{"compound": "CuPt-ordered InGaP₂", "system": "+1% biaxial strain in the (0001) plane", "method": "DFT (LDA)", "strain energy [meV/atom]": 2.363, "mean in-plane stress σ∥ (positive = tensile) [GPa]": 1.623}